Computed values

formula  space group  system  functional  remark  result
intermetallic Ga4Pb  I4/m  at the lattice parameters of Al4Pb  r²SCAN+rVV10  -  electronic DOS in a window of about ±0.2 eV centered on the Fermi energy 0.389 states/eV per atom
ZrHf2NbN4  P4/mmm  -  DFT (PBEsol)  -  electronic DOS in a window of about ±0.2 eV centered on the Fermi energy 0.343 states/eV per atom; Hill-averaged shear modulus G_H 163.9 GPa; polycrystalline Young's modulus (Hill) 413.2 GPa; elastic stiffness constant C11 500.7 GPa; elastic stiffness constant C12 261.3 GPa; elastic stiffness constant C13 113.1 GPa
beta-MoGe2  I4/mmm  -3.6% uniaxial strain along [100]  WC  -  electronic DOS in a window of about ±0.2 eV centered on the Fermi energy 0.295 states/eV per atom; mean Fermi velocity ⟨v_F⟩ 4.311 10⁵ m/s; strain-induced change in total energy 17.00 meV/atom; axial stress under uniaxial loading (tensile positive) -10.32 GPa
intermetallic BaSc2La  P4/mmm  -  HSE06 hybrid DFT  doubtful  electronic DOS in a window of about ±0.2 eV centered on the Fermi energy 1.242 states/eV per atom; mean Fermi velocity ⟨v_F⟩ 2.792 10⁵ m/s
Ca2VO4 (calcium vanadium oxide)  I4/mmm  -  r2SCAN meta-GGA  -  electronic DOS in a window of about ±0.2 eV centered on the Fermi energy 0.271 states/eV per atom; spin polarization near the Fermi level 93.04 %; max. atomic spin moment m_s 0.815 Bohr magnetons
intermetallic Mg2Ta2Ti  I4/mmm  -  HSE06 hybrid DFT  -  electronic DOS in a window of about ±0.2 eV centered on the Fermi energy 0.581 states/eV per atom
RuRh2  Immm  -  DFT (PBEsol)  -  electronic DOS in a window of about ±0.2 eV centered on the Fermi energy 0.929 states/eV per atom; mean Fermi velocity ⟨v_F⟩ 5.038 10⁵ m/s; Hill-averaged shear modulus G_H 198.4 GPa; polycrystalline Young's modulus (Hill) 491.7 GPa; intraband plasma frequency ω_p (isotropic average) 7.706 eV; direction-averaged ρλ 5.187 10⁻¹⁶ Ω m²
intermetallic HfTi2Ga3  P-3m1  -  HSE06 hybrid DFT  -  electronic DOS in a window of about ±0.2 eV centered on the Fermi energy 0.606 states/eV per atom
ReVS3Se  P3m1  -  optB88-vdW  -  electronic DOS in a window of about ±0.2 eV centered on the Fermi energy 0.868 states/eV per atom
intermetallic VRuIrGa  F-43m  at a pressure of 1.5 GPa  v2-sregTM  -  electronic DOS in a window of about ±0.2 eV centered on the Fermi energy 0.730 states/eV per atom; mean Fermi velocity ⟨v_F⟩ 1.672 10⁵ m/s; spin polarization near the Fermi level 94.27 %; max. atomic spin moment m_s 0.953 Bohr magnetons
Sc2NiSb (scandium nickel antimonide)  Amm2  -  OFR2  -  electronic DOS in a window of about ±0.2 eV centered on the Fermi energy 0.550 states/eV per atom; mean Fermi velocity ⟨v_F⟩ 3.049 10⁵ m/s
Zr4N (zirconium nitride)  Cmmm  -  LDA (VWN)  -  electronic DOS in a window of about ±0.2 eV centered on the Fermi energy 0.750 states/eV per atom
C5Ge2Si3  Imm2  -  r2SCAN meta-GGA  -  electronic DOS in a window of about ±0.2 eV centered on the Fermi energy 0.285 states/eV per atom
NbCrN  P4/nmm  +4.5% shear strain between [100] and [001]  r2SCAN meta-GGA  -  electronic DOS in a window of about ±0.2 eV centered on the Fermi energy 0.370 states/eV per atom; strain-induced change in total energy 9.277 meV/atom; τ 5.921 GPa
intermetallic YScCu2Ga2  P-3m1  at a pressure of 9 GPa  r2SCAN meta-GGA  -  electronic DOS in a window of about ±0.2 eV centered on the Fermi energy 0.376 states/eV per atom
intermetallic AuPt3  Pmmm  -  r²SCAN+rVV10  -  electronic DOS in a window of about ±0.2 eV centered on the Fermi energy 1.276 states/eV per atom; mean Fermi velocity ⟨v_F⟩ 3.394 10⁵ m/s